DFT results

When Ru substituting for Rh in CaRhGe₂ in C2/m, monoclinic (substitution level 1/8) is calculated with SevenNet-0 (machine-learned potential), the substitution energy is 0.8 eV.

We ran DFT-LDA on Ca₄Pt₈Al₅GaSi₂ in C2, monoclinic (closely spaced impurity pair) (remark: doubtful: it includes the strain energy of another functional's geometry) and found that its pair interaction energy E_int (negative values indicate attraction) is 0.006 eV.

When a neutral vacancy on the Al sublattice (12-fold site) in Ca₂PdCuAl₄ in Amm2, orthorhombic (32-atom supercell) is calculated with r2SCAN+D3(BJ)-ATM, the DOS near EF (about ±0.4 eV) is 0.405 states/eV per atom.

We ran r2SCAN meta-GGA on Ti₃Mo₂Al in P4/mmm, tetragonal and found that its DOS near EF (about ±0.2 eV) is 0.931 states/eV per atom.

When Hf₃V₃Nb₂Co₄ in I4/mmm, tetragonal is calculated with DFT (PBEsol) (remark: doubtful), the ΔE_mix vs. P4/mmm V₃NbCo₂ and P4/mmm Hf₃NbCo₂ is 60.66 meV per atom.

When P substituting for Sb in B2 USb (substitution level 1/16) is calculated with DFT-LDA, the substitution energy is -0.8 eV.

We ran DFT (PBEsol) on a (11-20) film of Ba2AgSi (about 9 Å thick (on the ordered crystal's own axes), with Zn for the outermost Ag) and found that its calculated energy band gap is 0.0 eV.

We ran r2SCAN meta-GGA on the (112̄0) face of Hf₂S in P3̄m1, trigonal (t_film = 5.1 Å) and found that its surface energy is 1.8 J m⁻².

We ran HSE06 hybrid DFT on Zr substituting for Mo in MoN in P3m1, trigonal (substitution level 1/18) and found that its substitution energy is -3.1 eV.

When Sn substituting for Cu in B2 PdCu (substitution level 1/16) is calculated with r2SCAN meta-GGA, the a-axis lattice constant is 2.998 Å, the average of the 8 shortest interatomic distances from the doping site is 2.637 Å and the volumetric strain based on volume per atom is 1.815 %.

We ran optB88-vdW on Pd substituting for Cu in Ca₄Cu in Pm3̄m, cubic (substitution level 1/8) and found that its DOS near EF (about ±0.4 eV) is 0.946 states/eV per atom.

When AlGa₃S₂Se₄ in P1, triclinic is calculated with PET-MAD-S 1.6 (machine-learned potential), the formation energy from the elements is -0.8 eV per atom.

When Ta3W3S6SbTe5 in Cm (middle pair) is calculated with HSE06+D3(BJ), the DOS near EF (about ±0.4 eV) is 0.242 states/eV per atom.

When N substituting for C in Ca₂NiAgC in P4/mmm, tetragonal (substitution level 1/6) is calculated with DFT-LDA, the DOS near EF (about ±0.4 eV) is 0.423 states/eV per atom.

We ran PET-OMat-S (machine-learned potential) on Sr2UNiO6 in Fm-3m and found that its GH is 49.68 GPa, its Hill Young's modulus EH is 130.6 GPa, its stiffness matrix element C11 is 192.9 GPa, its stiffness matrix element C12 is 79.03 GPa, its stiffness matrix element C44 is 45.37 GPa and its frequency of the highest optical mode at Γ in the computed cell is 761.7 1/cm.

When a neutral In-on-Zr antisite (8-fold site) in Zr₅In₃ in P6₃/mcm, hexagonal (32-site supercell, μ_Zr at the Zr-rich limit) is calculated with DFT (PBEsol), the formation energy E_f is 1.5 eV.

We ran DFT (PBEsol) on LaPtSi2 in Cmcm and found that its DOS near EF (about ±0.4 eV) is 0.369 states/eV per atom.

When the (110) face of MgSc₃In₂ in P4/mmm, tetragonal (t_film = 7.5 Å) is calculated with DFT-LDA, the DOS near EF (about ±0.2 eV) is 1.410 states/eV per atom.

We ran WC on a neutral In interstitial in In5Ga3As8 in Pm (32-atom cell) and found that its calculated E_gap (HOMO-LUMO) is 0.000 eV.

We ran r2SCAN meta-GGA on the (112̄0) face of Hf₃N in P6₃22, hexagonal (t_film = 11.0 Å) and found that its DOS near EF (about ±0.2 eV) is 0.867 states/eV per atom.

When P substituting for C (next to 3 Mo and 3 Zr) in Zr₂TiMoC₄ in R3m, rhombohedral (substitution level 1/16) is calculated with DFT (PBEsol) (remark: doubtful: the cell, or its vacuum, may be too small for this result), the DOS near EF (about ±0.4 eV) is 0.216 states/eV per atom.

When Mg₆Si₂SO in C2/m, monoclinic is calculated with r2SCAN meta-GGA (remark: doubtful: the gap is so narrow that the bands may be inverted), the electron band mass is 0.41 m_0.

We ran EAM (force field) on Pd4Au7 in P-1 and found that its GH is 34.24 GPa, its Hill Young's modulus EH is 96.39 GPa, its VRH Poisson's ratio is 0.408, its longitudinal sound velocity vl (polycrystalline) is 3.607 km/s, its transverse sound velocity vt of the polycrystalline aggregate is 1.425 km/s and its elastic-constant Debye temperature TD is 190.2 K.

When the (110) face of Ga₂PBi in I4̄2d, tetragonal (t_film = 10.4 Å) is calculated with SCAN, the ionization potential is 4.8 eV.